Relaxed structures from a DFT study of an As vacancy near the interface of pseudomorphic In0.5Al0.5As on In0.5Ga0.5As(001)

They can include metastable forms and reference structures, such as a clean host or a free molecule. Learned potentials proposed many of the starting structures, and made any amorphous part.

A periodic cell (Al48As191Ga48In96, charge +3), relaxed in HSE06:
383
Lattice="11.8138 11.8138 0 -11.8138 11.8138 0 0 0 35.1779" pbc="T T T"
As -4.312 4.435 0.697
As 1.595 4.434 0.697
As -1.597 7.386 0.696
As 4.311 7.386 0.696
As -10.218 10.341 0.698
As -4.312 10.341 0.697
As 1.595 10.342 0.695
As 7.503 10.342 0.695
As -7.503 13.292 0.698
As -1.596 13.294 0.696
As 4.311 13.295 0.694
As 10.218 13.292 0.697
As -4.311 16.249 0.697
As 1.596 16.25 0.695
As -1.595 19.2 0.696
As 4.311 19.201 0.699
In -0.001 0.002 2.161
Ga -2.955 2.955 2.167
Ga 2.952 2.955 2.168
In -5.908 5.909 2.161
In -0.002 5.909 2.16
In 5.905 5.909 2.16
Ga -8.861 8.863 2.169
Ga -2.955 8.862 2.167
Ga 2.952 8.863 2.165
Ga 8.86 8.862 2.166
In -5.908 11.815 2.162
In -0.002 11.816 2.16
In 5.905 11.817 2.158
Ga -2.954 14.769 2.167
Ga 2.953 14.77 2.165
In 0 17.723 2.16
As -1.59 4.432 3.627
As 4.317 4.432 3.627
As -4.318 7.382 3.628
As 1.589 7.382 3.626
As -7.496 10.339 3.63
As -1.59 10.34 3.627
As 4.317 10.34 3.624
As 10.224 10.339 3.627
As -10.224 13.289 3.628
As -4.317 13.289 3.628
As 1.59 13.29 3.625
As 7.496 13.289 3.626
As -1.589 16.246 3.627
As 4.317 16.246 3.627
As -4.317 19.196 3.626
As 1.59 19.196 3.628
In -0.002 2.952 5.088
Ga -2.955 5.906 5.09
Ga 2.952 5.906 5.089
In -5.908 8.858 5.09
In -0.001 8.859 5.087
In 5.905 8.86 5.086
Ga -8.862 11.812 5.092
Ga -2.954 11.813 5.091
Ga 2.952 11.812 5.088
Ga 8.858 11.813 5.089
In -5.908 14.766 5.088
In -0.001 14.766 5.088
In 5.905 14.766 5.087
Ga -2.954 17.72 5.089
Ga 2.953 17.719 5.091
In -0.001 20.673 5.088
As -4.317 4.426 6.555
As 1.589 4.427 6.556
As -1.59 7.383 6.556
As 4.316 7.383 6.554
As -10.224 10.332 6.557
As -4.316 10.333 6.557
As 1.59 10.333 6.554
As 7.495 10.333 6.555
As -7.497 13.289 6.556
As -1.589 13.289 6.556
As 4.316 13.288 6.554
As 10.222 13.289 6.556
As -4.316 16.24 6.556
As 1.591 16.239 6.557
As -1.591 19.196 6.556
As 4.317 19.194 6.558
In -0.002 5.903 8.014
In 5.906 5.904 8.012
Ga -2.953 8.856 8.018
Ga 2.952 8.857 8.015
Ga 8.858 8.856 8.015
In -5.907 11.809 8.014
In 0.001 11.81 8.014
In 5.905 11.811 8.013
In 11.811 11.809 8.013
Ga -8.863 14.762 8.015
Ga -2.954 14.763 8.016
Ga 2.953 14.76 8.017
Ga 8.857 14.763 8.017
In -0.001 17.716 8.013
In 5.907 17.715 8.017
Ga 2.952 20.668 8.018
As -1.593 4.428 9.484
As 4.317 4.426 9.483
As -4.315 7.376 9.487
As 1.589 7.378 9.485
As -7.496 10.331 9.485
As -1.588 10.333 9.486
As 4.314 10.335 9.484
As 10.221 10.332 9.485
As -10.225 13.283 9.484
As -4.315 13.282 9.486
As 1.591 13.282 9.488
As 7.494 13.284 9.486
As -1.589 16.239 9.485
As 4.318 16.234 9.485
As -4.318 19.19 9.485
As 1.589 19.188 9.487
In -0.007 2.944 10.936
Ga -2.954 5.9 10.948
Ga 2.953 5.899 10.938
In -5.907 8.852 10.942
In 0.001 8.855 10.944
In 5.906 8.858 10.936
Ga -8.866 11.801 10.938
Ga -2.951 11.806 10.944
Ga 2.954 11.806 10.948
Ga 8.856 11.806 10.942
In -5.908 14.76 10.937
In 0 14.76 10.942
In 5.905 14.757 10.947
Ga -2.952 17.715 10.94
Ga 2.953 17.707 10.94
In -0.006 20.665 10.94
As -4.318 4.421 12.418
As 1.585 4.421 12.409
As -1.589 7.381 12.419
As 4.314 7.381 12.411
As -10.227 10.324 12.414
As -4.31 10.323 12.415
As 1.59 10.327 12.423
As 7.493 10.328 12.417
As -7.496 13.277 12.409
As -1.586 13.281 12.418
As 4.316 13.281 12.424
As 10.218 13.285 12.413
As -4.313 16.231 12.411
As 1.593 16.23 12.416
As -1.595 19.19 12.419
As 4.32 19.18 12.408
Ga -8.877 14.741 13.848
In -5.896 17.725 13.85
In 0 5.898 13.868
Ga 2.955 8.85 13.873
Ga -2.951 8.851 13.882
Ga 8.858 8.857 13.872
In -5.905 11.799 13.861
In 0.003 11.808 13.88
In 5.909 11.805 13.878
Ga -2.95 14.757 13.867
Ga 2.955 14.759 13.88
Ga 8.853 14.753 13.872
In 0.008 17.716 13.864
In 5.907 17.71 13.876
Ga 2.946 20.644 13.855
In -0.013 23.61 13.861
As -1.6 4.432 15.341
As 4.316 4.417 15.307
As -7.483 10.291 15.316
As -10.232 13.274 15.342
As -4.308 13.27 15.342
As -1.573 16.225 15.339
As 4.315 16.238 15.349
As 1.588 19.185 15.35
As -4.312 7.371 15.351
As 1.586 7.377 15.355
As -1.585 10.33 15.356
As 4.307 10.33 15.357
As 10.218 10.327 15.35
As 1.593 13.28 15.356
As 7.491 13.285 15.355
As -4.324 19.188 15.355
Ga -8.884 11.729 16.735
In -5.921 14.756 16.747
In -0.038 2.927 16.78
Ga -2.961 5.896 16.816
Ga 2.962 5.872 16.751
In -5.907 8.834 16.813
In 0.002 8.858 16.822
In 5.907 8.87 16.806
Ga -2.947 11.804 16.814
Ga 2.958 11.816 16.821
Ga 8.852 11.803 16.8
In 0.015 14.762 16.819
In 5.902 14.766 16.811
Ga -2.914 17.723 16.771
Ga 2.954 17.711 16.807
In -0.009 20.658 16.802
As -7.464 13.196 18.205
As -4.277 16.171 18.245
As -4.32 4.425 18.289
As 1.575 4.449 18.284
As -1.593 7.38 18.288
As 4.258 7.364 18.306
As -10.225 10.316 18.283
As -4.303 10.315 18.28
As 1.6 10.327 18.296
As 7.497 10.332 18.299
As -1.585 13.283 18.289
As 4.309 13.297 18.292
As 10.206 13.283 18.29
As 1.602 16.237 18.291
As -1.599 19.19 18.297
As 4.311 19.186 18.287
Al -9.21 14.369 19.36
In -5.578 18.015 19.456
Al 8.893 8.892 19.747
In 5.914 11.837 19.745
Al 8.833 14.755 19.742
In 0.019 17.722 19.744
Al 2.944 20.646 19.739
In -0.032 23.589 19.73
In -0.06 5.884 19.778
Al -2.956 8.844 19.757
Al 2.964 8.907 19.788
In -5.922 11.732 19.754
In 0.019 11.821 19.759
Al -2.894 14.769 19.765
Al 2.958 14.772 19.759
In 5.901 17.713 19.757
As -1.651 4.43 21.226
As -4.313 7.381 21.222
As 1.571 7.396 21.206
As -7.511 10.294 21.224
As -1.593 10.336 21.204
As 4.303 10.379 21.229
As -4.272 13.234 21.163
As -10.24 13.282 21.248
As 1.602 13.299 21.228
As 7.501 13.296 21.233
As -1.573 16.243 21.227
As 4.307 16.243 21.227
As 1.601 19.192 21.227
As 10.221 10.338 21.25
As -4.273 19.252 21.289
In -0.061 2.976 22.675
Al -2.981 5.919 22.71
In -5.901 8.837 22.71
In -0.032 8.901 22.726
In 5.896 8.945 22.698
Al -8.851 11.766 22.663
Al -2.92 11.782 22.706
Al 2.944 11.842 22.714
Al 8.858 11.831 22.695
In 0.019 14.766 22.712
In 5.901 14.776 22.7
Al -2.892 17.72 22.687
Al 2.958 17.717 22.694
In 0.018 20.668 22.698
In -5.571 14.467 23
Al 2.596 6.314 23.098
As -7.556 13.308 24.145
As -4.316 4.436 24.166
As 1.573 4.417 24.17
As -1.611 7.391 24.164
As 4.352 7.478 24.249
As -10.21 10.349 24.159
As -4.314 10.343 24.156
As 1.593 10.358 24.172
As 7.515 10.361 24.175
As -1.605 13.3 24.159
As 4.308 13.302 24.168
As 10.218 13.295 24.167
As -4.275 16.318 24.212
As 1.606 16.252 24.165
As -1.588 19.204 24.168
As 4.305 19.191 24.164
In 0.002 0.004 25.637
Al -2.96 2.964 25.63
Al -8.856 8.861 25.624
Al -2.961 8.871 25.644
Al 8.866 8.87 25.631
In 5.907 11.841 25.646
Al 2.955 14.777 25.639
In 0.017 17.726 25.64
In 5.902 17.722 25.645
Al 2.962 2.99 25.679
In -0.042 5.936 25.682
In 5.893 5.918 25.717
Al 2.935 8.939 25.703
In -5.904 11.803 25.654
In -0.009 11.832 25.654
Al -2.916 14.772 25.67
As -1.61 4.424 27.108
As 4.303 4.437 27.137
As -4.312 7.392 27.092
As 1.593 7.404 27.105
As -7.515 10.343 27.092
As -1.606 10.345 27.096
As 10.218 10.342 27.091
As 4.32 10.379 27.13
As -10.214 13.305 27.087
As -4.312 13.307 27.092
As 1.598 13.306 27.098
As 7.512 13.306 27.097
As 4.306 16.248 27.099
As -1.583 16.262 27.109
As -4.298 19.223 27.108
As 1.605 19.213 27.093
In 0.002 2.961 28.58
Al -2.961 5.921 28.571
Al 2.938 5.931 28.591
In -5.903 8.868 28.571
In -0.013 8.879 28.586
In 5.908 8.878 28.589
Al -8.859 11.828 28.566
Al -2.955 11.821 28.568
Al 2.946 11.843 28.586
Al 8.863 11.822 28.561
In -5.895 14.765 28.6
In 0.008 14.774 28.584
In 5.907 14.778 28.572
Al -2.948 17.732 28.575
Al 2.956 17.73 28.563
In 0.004 20.682 28.569
As -4.307 4.441 30.024
As 1.595 4.441 30.032
As -1.604 7.39 30.028
As 4.307 7.396 30.032
As -4.31 10.349 30.023
As -10.212 10.35 30.018
As 1.596 10.352 30.028
As 7.514 10.353 30.028
As -7.509 13.293 30.031
As -1.604 13.298 30.022
As 4.309 13.307 30.034
As 10.216 13.293 30.023
As -4.303 16.26 30.031
As 1.604 16.26 30.027
As -1.596 19.208 30.025
As 4.307 19.207 30.019
In 0.002 0.006 31.497
Al -2.953 2.96 31.49
Al 2.953 2.962 31.498
In -5.908 5.917 31.494
In -0.007 5.917 31.504
In 5.905 5.916 31.505
Al -8.859 8.87 31.489
Al -2.957 8.869 31.495
Al 2.948 8.873 31.498
Al 8.863 8.869 31.494
In -5.907 11.817 31.504
In -0.006 11.824 31.5
In 5.906 11.824 31.499
Al -2.952 14.774 31.497
Al 2.954 14.782 31.498
In 0.001 17.729 31.499
As 1.599 13.3 32.949
As 7.509 13.298 32.95
As 1.602 19.207 32.949
As -1.602 4.433 32.952
As 4.307 4.436 32.954
As -4.308 7.391 32.95
As 1.598 7.391 32.952
As -7.508 10.341 32.952
As -1.603 10.343 32.952
As 4.307 10.345 32.951
As 10.217 10.343 32.951
As -10.214 13.296 32.951
As -4.308 13.298 32.952
As -1.599 16.251 32.951
As 4.309 16.255 32.952
As -4.305 19.206 32.951
In -0.001 2.957 34.419
Al -2.956 5.912 34.417
Al 2.951 5.912 34.419
In -5.908 8.864 34.419
In -0.003 8.866 34.419
In 5.906 8.866 34.418
Al -8.861 11.818 34.419
Al -2.956 11.819 34.419
Al 2.951 11.821 34.416
Al 8.861 11.819 34.417
In -5.908 14.772 34.421
In -0.001 14.773 34.419
In 5.907 14.774 34.416
Al -2.954 17.726 34.418
Al 2.953 17.729 34.418
In 0.001 20.679 34.418

A periodic cell (Al48As191Ga48In96, charge +2, net moment 1 μB), relaxed in HSE06:
383
Lattice="11.8138 11.8138 0 -11.8138 11.8138 0 0 0 35.1779" pbc="T T T"
As -4.312 4.437 0.692
As 1.595 4.435 0.694
As -1.597 7.388 0.692
As 4.312 7.388 0.692
As -10.217 10.343 0.695
As -4.312 10.343 0.694
As 1.595 10.344 0.691
As 7.504 10.344 0.691
As -7.501 13.294 0.695
As -1.595 13.295 0.693
As 4.312 13.298 0.688
As 10.219 13.294 0.693
As -4.31 16.25 0.694
As 1.597 16.252 0.69
As -1.593 19.202 0.692
As 4.312 19.203 0.694
In -0.001 0.003 2.159
Ga -2.955 2.956 2.163
Ga 2.952 2.956 2.166
In -5.908 5.91 2.158
In -0.003 5.91 2.158
In 5.906 5.91 2.158
Ga -8.86 8.863 2.167
Ga -2.955 8.863 2.165
Ga 2.952 8.864 2.162
Ga 8.861 8.864 2.163
In -5.908 11.816 2.161
In -0.001 11.817 2.157
In 5.905 11.819 2.154
Ga -2.953 14.77 2.166
Ga 2.953 14.771 2.162
In 0 17.724 2.158
As -1.591 4.432 3.627
As 4.318 4.432 3.627
As -4.318 7.382 3.628
As 1.59 7.383 3.625
As -7.496 10.338 3.631
As -1.589 10.339 3.627
As 4.318 10.34 3.623
As 10.225 10.339 3.627
As -10.224 13.289 3.628
As -4.316 13.289 3.628
As 1.591 13.29 3.624
As 7.496 13.289 3.625
As -1.588 16.246 3.627
As 4.317 16.246 3.627
As -4.316 19.196 3.625
As 1.591 19.196 3.629
In -0.003 2.951 5.091
Ga -2.955 5.905 5.093
Ga 2.952 5.905 5.09
In -5.908 8.856 5.095
In -0.001 8.858 5.09
In 5.905 8.859 5.087
Ga -8.862 11.811 5.094
Ga -2.953 11.811 5.093
Ga 2.953 11.812 5.089
Ga 8.858 11.812 5.091
In -5.908 14.765 5.09
In 0 14.765 5.091
In 5.905 14.765 5.09
Ga -2.954 17.719 5.091
Ga 2.953 17.717 5.094
In -0.001 20.672 5.091
As -4.318 4.425 6.56
As 1.59 4.426 6.558
As -1.589 7.38 6.559
As 4.318 7.381 6.556
As -10.224 10.331 6.561
As -4.315 10.331 6.561
As 1.591 10.332 6.557
As 7.496 10.332 6.557
As -7.496 13.287 6.56
As -1.587 13.286 6.56
As 4.317 13.286 6.557
As 10.222 13.287 6.559
As -4.315 16.238 6.558
As 1.592 16.237 6.561
As -1.59 19.194 6.559
As 4.318 19.191 6.564
In -0.001 5.901 8.02
Ga -2.952 8.853 8.025
Ga 2.953 8.854 8.02
In -5.907 11.807 8.021
In 0.002 11.806 8.022
In 5.905 11.807 8.02
Ga -8.862 14.761 8.021
Ga -2.953 14.761 8.022
Ga 2.954 14.757 8.024
Ga 8.857 14.76 8.023
In -5.907 17.715 8.018
In -0.001 17.714 8.02
In 5.906 17.71 8.028
Ga -2.956 20.667 8.021
Ga 2.951 20.666 8.025
In -0.004 23.62 8.022
As -1.591 4.423 9.491
As 4.318 4.423 9.489
As -4.314 7.372 9.495
As 1.591 7.374 9.491
As -7.496 10.328 9.492
As -1.585 10.328 9.494
As 4.317 10.329 9.491
As 10.22 10.328 9.493
As -10.225 13.281 9.49
As -4.314 13.279 9.492
As 1.594 13.277 9.496
As 7.494 13.28 9.492
As -1.588 16.235 9.492
As 4.318 16.227 9.498
As -4.317 19.187 9.491
As 1.588 19.185 9.495
In -0.005 2.941 10.949
Ga 2.955 5.896 10.949
In 5.905 8.85 10.949
Ga -8.865 11.8 10.95
In -5.907 14.757 10.948
Ga -2.951 5.895 10.958
In -5.907 8.848 10.951
In 0.005 8.85 10.956
Ga -2.95 11.803 10.954
Ga 2.956 11.799 10.96
Ga 8.854 11.801 10.954
In 5.905 14.746 10.963
In 0.001 14.756 10.952
Ga -2.954 17.71 10.951
Ga 2.95 17.703 10.953
In -0.008 20.66 10.953
As -4.317 4.417 12.427
As 1.589 4.417 12.419
As -1.583 7.372 12.429
As 4.317 7.372 12.423
As -10.228 10.322 12.421
As -4.31 10.32 12.422
As 1.597 10.318 12.435
As 7.491 10.321 12.428
As -7.496 13.276 12.419
As -1.584 13.277 12.426
As 4.32 13.264 12.441
As 10.218 13.28 12.422
As -4.314 16.227 12.422
As 1.588 16.226 12.43
As -1.596 19.184 12.431
As 4.318 19.178 12.417
In 0.008 5.893 13.887
Ga -2.948 8.846 13.889
Ga 2.962 8.841 13.896
In -5.904 11.797 13.873
In 0.007 11.801 13.888
In 5.902 11.777 13.909
Ga -8.869 14.746 13.869
Ga 8.853 14.748 13.885
Ga -2.948 14.753 13.882
Ga 2.956 14.751 13.89
In -5.9 17.711 13.872
In -0.006 17.704 13.888
In 5.906 17.706 13.887
Ga 2.944 20.643 13.867
Ga -2.961 20.661 13.889
In -0.014 23.607 13.876
As 4.317 4.411 15.338
As -7.488 10.293 15.326
As -10.232 13.272 15.348
As -4.306 13.265 15.349
As -1.596 4.424 15.354
As -4.312 7.369 15.357
As 1.599 7.364 15.373
As -1.58 10.32 15.36
As 4.323 10.287 15.4
As 10.216 10.321 15.359
As 1.6 13.27 15.362
As 7.488 13.277 15.362
As -1.592 16.222 15.367
As 4.314 16.234 15.357
As -4.327 19.178 15.369
As 1.584 19.182 15.356
In -0.031 2.92 16.8
Ga -2.958 5.894 16.823
Ga 2.981 5.883 16.802
In -5.906 8.837 16.82
In 0.009 8.85 16.828
Ga -8.884 11.737 16.754
Ga -2.939 11.799 16.819
Ga 2.962 11.797 16.829
Ga 8.844 11.793 16.811
In -5.897 14.759 16.777
In 0.018 14.756 16.821
In 5.899 14.759 16.821
Ga -2.949 17.717 16.818
Ga 2.952 17.71 16.817
In -0.013 20.651 16.816
In 5.904 8.797 16.881
As -7.459 13.199 18.212
As -4.323 4.424 18.292
As 1.578 4.44 18.294
As -1.59 7.377 18.295
As -10.229 10.316 18.287
As -4.302 10.315 18.282
As 1.611 10.31 18.306
As 7.491 10.321 18.307
As -1.567 13.269 18.286
As 4.309 13.287 18.298
As 10.199 13.277 18.294
As -4.301 16.184 18.292
As 1.598 16.236 18.297
As -1.601 19.183 18.304
As 4.309 19.189 18.291
As 4.311 7.277 18.396
Al -9.141 14.421 19.421
Al -2.907 14.746 19.746
Al 8.83 14.752 19.746
Al 2.948 20.656 19.747
In -0.039 23.585 19.737
In -0.052 5.88 19.783
Al -2.954 8.849 19.759
Al 2.978 8.865 19.778
In -5.897 11.757 19.762
In 0.025 11.806 19.763
In 5.906 11.82 19.756
Al 2.956 14.767 19.76
In -5.815 17.648 19.825
In 0.008 17.712 19.76
In 5.9 17.715 19.76
Al -2.955 20.668 19.75
As -1.654 4.43 21.226
As -4.317 7.387 21.222
As 1.565 7.397 21.213
As -7.512 10.319 21.219
As 10.203 10.32 21.242
As -1.611 10.353 21.211
As 4.302 10.354 21.234
As -10.246 13.281 21.239
As -4.297 13.281 21.178
As 1.601 13.296 21.23
As 7.497 13.29 21.233
As -1.597 16.243 21.227
As 4.305 16.243 21.227
As 1.601 19.195 21.225
As -4.301 19.205 21.272
In -5.811 14.831 22.632
In -0.053 2.98 22.671
Al -2.984 5.922 22.706
In -5.908 8.855 22.7
In -0.04 8.905 22.72
In 5.92 8.92 22.69
Al -8.836 11.809 22.673
Al -2.953 11.821 22.702
Al 2.947 11.832 22.705
Al 8.86 11.826 22.693
In 0.008 14.776 22.697
In 5.9 14.774 22.697
Al -2.907 17.743 22.705
Al 2.956 17.722 22.693
In 0.024 20.682 22.694
Al 2.666 6.263 23.036
As -10.2 10.366 24.149
As -4.319 10.355 24.149
As -7.506 13.395 24.059
As -4.318 4.438 24.163
As 1.576 4.426 24.159
As -1.619 7.398 24.16
As 4.356 7.476 24.242
As 1.59 10.358 24.168
As 7.516 10.361 24.173
As -1.605 13.306 24.151
As 4.305 13.3 24.164
As 10.22 13.298 24.16
As -4.298 16.304 24.163
As 1.603 16.253 24.159
As -1.573 19.219 24.169
As 4.304 19.202 24.157
In 0.01 0.011 25.628
Al -2.958 2.966 25.623
Al 2.978 2.983 25.634
In -5.915 5.916 25.635
Al -8.852 8.879 25.616
Al -2.969 8.882 25.633
Al 8.874 8.876 25.627
In -0.013 11.838 25.639
In 5.907 11.838 25.637
In -5.91 11.877 25.578
Al -2.95 14.775 25.626
Al 2.952 14.779 25.63
In 0.018 17.733 25.635
In -0.036 5.943 25.661
Al 2.934 8.932 25.686
In -5.896 17.728 25.683
As -7.501 10.385 27.049
As -1.607 4.433 27.096
As 4.306 4.446 27.108
As -4.315 7.4 27.086
As 1.592 7.405 27.099
As -1.608 10.352 27.088
As 4.315 10.378 27.121
As 10.223 10.352 27.088
As -10.202 13.316 27.07
As -4.316 13.314 27.078
As 1.593 13.309 27.091
As 7.512 13.308 27.091
As -1.603 16.263 27.079
As 4.304 16.253 27.091
As -4.297 19.227 27.1
As 1.61 19.222 27.085
In -5.911 8.896 28.539
Al -8.854 11.836 28.546
In 0.01 2.967 28.561
Al -2.961 5.926 28.558
Al 2.946 5.929 28.572
In -0.014 8.883 28.572
In 5.909 8.88 28.575
Al -2.962 11.83 28.553
Al 2.944 11.845 28.575
Al 8.866 11.829 28.555
In -5.901 14.777 28.575
In -0.006 14.785 28.56
In 5.906 14.782 28.561
Al -2.948 17.736 28.56
Al 2.956 17.738 28.553
In 0.007 20.687 28.559
As -4.307 4.445 30.016
As 1.599 4.445 30.022
As -1.605 7.394 30.02
As 4.307 7.398 30.022
As -10.206 10.358 30.006
As -4.312 10.355 30.013
As 1.595 10.353 30.021
As 7.514 10.356 30.021
As -7.507 13.302 30.019
As -1.606 13.305 30.011
As 4.308 13.31 30.025
As 10.221 13.302 30.013
As -4.304 16.263 30.02
As 1.598 16.263 30.012
As -1.594 19.211 30.016
As 4.31 19.224 30.002
In 0.005 0.011 31.484
Al -2.951 2.965 31.481
Al 2.954 2.965 31.489
In -5.909 5.928 31.477
In -0.005 5.919 31.491
In 5.906 5.919 31.492
Al -8.858 8.877 31.478
Al -2.96 8.874 31.484
Al 2.949 8.874 31.489
Al 8.864 8.872 31.485
In -5.908 11.825 31.49
In -0.008 11.829 31.487
In 5.906 11.827 31.489
Al -2.954 14.779 31.486
Al 2.95 14.786 31.485
In 0.001 17.733 31.488
As -1.601 4.438 32.946
As 4.308 4.439 32.947
As -4.309 7.394 32.944
As 1.598 7.393 32.946
As -7.507 10.347 32.945
As -1.604 10.348 32.944
As 4.308 10.347 32.945
As 10.219 10.348 32.943
As -10.212 13.3 32.946
As -4.307 13.301 32.946
As 1.598 13.303 32.942
As 7.51 13.302 32.943
As -1.599 16.254 32.944
As 4.308 16.262 32.939
As -4.304 19.208 32.945
As 1.604 19.211 32.94
In -0.001 2.96 34.411
Al -2.956 5.915 34.411
Al 2.951 5.914 34.413
In -5.909 8.868 34.412
In -0.004 8.869 34.41
In 5.906 8.868 34.411
Al -8.86 11.821 34.414
Al -2.956 11.822 34.413
Al 2.951 11.823 34.409
Al 8.862 11.822 34.41
In -5.907 14.774 34.414
In -0.001 14.776 34.411
In 5.906 14.779 34.404
Al -2.953 17.728 34.412
Al 2.954 17.732 34.41
In 0.002 20.682 34.41
